monoclinic NbWV2O8 (space group P2/m)
functional: PBE
volume: 11.0 Å³ per atom

orthorhombic TlAlTi2S6 (space group Pmm2)
functional: GW (G₀W₀@PBEsol)
calculated band gap: 2.15 eV

tetragonal AgIn2N (space group P4/mmm)
functional: PBE+D3(BJ)
remark: doubtful
mean Fermi velocity: 3.567 10⁵ m/s

monoclinic ordered Ga0.875Al0.125Sb0.375As0.625 (space group Cm)
functional: MACE-MPA-0 (machine-learned potential)
shear modulus (Hill average): 27.68 GPa
Young's modulus (Hill average): 70.88 GPa

HgZn3S4 (space group P3m1), +2% biaxial strain in the (10-10) plane
functional: PBEsol
energy relative to the unstrained cell: 5.934 meV/atom
mean in-plane stress, positive in tension: 2.398 GPa

tetragonal NiCo2TiAl2 (space group P-4m2)
functional: SevenNet-0 (machine-learned potential)
elastic constant C44: 77.45 GPa

VNb2TaC4 (space group R3m)
functional: MACE-MPA-0 (machine-learned potential)
shear modulus (Hill average): 186.6 GPa
Young's modulus (Hill average): 468.7 GPa
elastic constant C11: 564.2 GPa
elastic constant C12: 185.1 GPa
elastic constant C13: 219.5 GPa
elastic constant C33: 508.3 GPa

B1 RbBr, -1% biaxial strain parallel to (001)
functional: PBEsol
electron effective mass: 0.36 electron masses

LuGa2AlO6 (space group Cm)
functional: LDA
remark: doubtful: it includes the strain energy of another functional's geometry
formation energy: -2.79 eV per atom

tetragonal Pb2SnTiO6 (space group P4mm)
functional: MACE-MPA-0 (machine-learned potential)
volume: 13.8 Å³ per atom

W4MoN5 (space group Cm), at 12 GPa
functional: PBE
volume: 10.0 Å³ per atom

tetragonal Rb2PbSnBr6 (space group P4/mmm)
functional: PET-OMat-S (machine-learned potential)
formation energy: -1.34 eV per atom

rhombohedral ordered MgSn0.5Ge0.5O3 (space group R3), +2% uniaxial deformation along [11-20]
functional: rigid-ion Morse (force field)
volume: 10.8 Å³ per atom

monoclinic ordered MgSn0.5Ge0.5N2 (space group Pc), +2% uniaxial deformation along [001]
functional: PBEsol
lattice constant a: 5.352 Å
lattice constant b: 5.677 Å
lattice constant c: 8.754 Å
density: 4.750 g/cm³
mean distance to the nearest neighbour: 1.948 Å
shortest distance from Mg to its first shell of neighbours: 2.073 Å

orthorhombic HfSi2O6 (space group C222), +3.6% [100]/[001] shear strain
functional: HSE06@PBE
calculated smallest direct gap: 6.936 eV

tetragonal ordered AlP0.4As0.6 (space group I-4m2), -2% uniaxial deformation along [100]
functional: LDA
calculated smallest direct gap: 1.363 eV

orthorhombic CsAuO (space group Cmcm)
functional: RPBE+D3
remark: doubtful
electron effective mass: 1.29 electron masses

tetragonal AuNiVF6 (space group P42nm)
functional: PBE+U
largest spin moment on one atom: 1.930 μB

cubic Mn3Al (space group Fm-3m)
functional: PBE
remark: not the ground state
magnetic moment: 0.75 μB per atom

CsCl-type SiRu (space group Pm-3m)
functional: PBE
remark: without LO-TO splitting
highest zone-center phonon: 222 cm⁻¹

trigonal Mg3CdZn2O6 (space group P3m1), +0.5% uniaxial deformation along [11-20]
functional: PBE
mean transverse strain: -0.174 %

tetragonal ordered Ba1.5Sr1.5GeS (space group P-4m2)
functional: PBEsol
formation energy: -0.85 eV per atom

BiSbTe2 (space group P3m1)
functional: PBE+D3(BJ)
formation energy: -0.12 eV per atom

cubic KCd4La (space group F-43m)
functional: PET-MAD-S 1.6 (machine-learned potential)
formation energy: -0.18 eV per atom

KScZr2O6 (space group Amm2)
functional: PBE+U
hole mass (harmonic mean over directions): 1.808 m_e

ZrSiC2 (space group P3m1), +0.8% biaxial strain in the (0001) plane
functional: r2SCAN+D3(BJ)-ATM
hole mass (harmonic mean over directions): 1.287 m_e

tetragonal BaCaLuAsO6 (space group P42/mmc), ε_biax = +2% in the (001) plane, all other strains zero
functional: PBE
mean in-plane stress, positive in tension: 6.423 GPa

trigonal NbWSe4 (space group P-3m1), ε_biax = -2.4% in the (0001) plane, all other strains zero
functional: rev-vdW-DF2
density of states within about 0.4 eV of the Fermi level: 0.439 states/eV per atom
energy relative to the unstrained cell: 17.10 meV/atom
mean in-plane stress, positive in tension: -5.468 GPa

rhombohedral AlBN2 (space group R3m)
functional: PET-MAD-S 1.6 (machine-learned potential)
formation energy: -1.11 eV per atom

tetragonal La2CoFeO6 (space group P4/mmm)
functional: PBE
density of states within about 0.2 eV of the Fermi level: 0.522 states/eV per atom
spin polarisation near the Fermi level: -64.55 %
largest spin moment on one atom: 2.720 μB

hexagonal Sc3NTe3 (space group P-62m)
functional: PET-OMat-S (machine-learned potential)
formation energy: -1.22 eV per atom

WC-type NbN (space group P-6m2)
functional: LDA+SOC
density of states within about 0.2 eV of the Fermi level: 0.123 states/eV per atom